First-principles data

At the DFT-r2SCAN level, orthorhombic Ba3YInSb4 [Pnnm] shows a magnetic moment of 0.00 μB/atom.
At the r²SCAN+rVV10 level, K3NbTe4 [I-43m] shows a magnetic moment of 0.00 μB/atom.